Calculated properties

rhombohedral Au3 Br1 Se3 Te1 [R3m] by LDA (remark: doubtful: it includes the strain energy of another functional's geometry) -> formation energy 0.10 eV per atom
orthorhombic Ca2 Ga3 La1 Pd1 Pt2 [Amm2] by r2SCAN -> formation energy -0.91 eV per atom
Ba5Sr3Ca2Zn2 [I4mm], I4mm order with 29% unlike pairs by r2SCAN+SOC (remark: doubtful: it includes the strain energy of another functional's geometry) -> formation energy -0.04 eV per atom
triclinic Ge1 Hg3 O4 [P1] by SevenNet-0 (machine-learned potential) -> formation energy -0.79 eV per atom
rhombohedral Ba1 Br1 Ca1 P1 [R-3m] by r2SCAN -> formation energy -1.81 eV per atom
rhombohedral Ba1 Ca2 Ga2 Zn2 [R-3m] by PET-OMat-S (machine-learned potential) -> formation energy -0.34 eV per atom
monoclinic As2 C1 S3 Y6 [C2/m] by MACE-MPA-0 (machine-learned potential) -> formation energy -1.63 eV per atom
tetragonal Ba1 Bi1 Ca1 [P4/nmm] by PBEsol -> formation energy -0.78 eV per atom
Na3SbF6 [R3] by r2SCAN -> formation energy -2.81 eV per atom
hexagonal Hg5 Pt1 [P-62m] by HSE06 (remark: doubtful: it includes the strain energy of another functional's geometry) -> formation energy 0.09 eV per atom
Al2Te5 [C2/m] by BLYP (remark: doubtful: it includes the strain energy of another functional's geometry) -> formation energy -0.11 eV per atom
hexagonal S8 Ta1 W3 [P-6m2] by LDA (remark: doubtful: it includes the strain energy of another functional's geometry) -> formation energy -1.05 eV per atom